Sr2Pt6SnSi in C2/m; r²SCAN; formation enthalpy -0.8 eV per atom
La8Ru2C in C2/m; r²SCAN; formation enthalpy -0.2 eV per atom
Hf3Pd12In in P4/mmm; r²SCAN; formation enthalpy -0.8 eV per atom
AgIn(HPO4)2 in P21/c; r²SCAN; formation enthalpy -1.8 eV per atom
CaMg7 in Fm-3m; r²SCAN; formation enthalpy 0.0 eV per atom
SrZnSb2 in I4/mmm; r²SCAN+rVV10; formation enthalpy -0.7 eV per atom
PrH2 in Fm-3m; r²SCAN; formation enthalpy -0.7 eV per atom; vs experimental value: formation enthalpy = -200 kJ/mol (single crystal, 298 K)
SbAsTe3 in C2/m; r²SCAN+rVV10; formation enthalpy -0.1 eV per atom
Yb5Rh4Ge10 in P4/mbm; r²SCAN; formation enthalpy -0.7 eV per atom
CeS2I2 in C2/m; r²SCAN+rVV10; formation enthalpy -1.3 eV per atom
Ti3Ta3N in Fd-3m; r²SCAN; formation enthalpy -0.3 eV per atom
HfCu3 in Pmmn; r²SCAN; formation enthalpy -0.1 eV per atom
Ba3SrMg in Pm-3m; r²SCAN; formation enthalpy 0.0 eV per atom
KNpF6 in Fm-3m; r²SCAN; formation enthalpy -3.5 eV per atom
K2Cu3RhF12 in C2; r²SCAN; formation enthalpy -2.1 eV per atom
YCoIr2Ga4 in R-3m; r²SCAN; formation enthalpy -0.6 eV per atom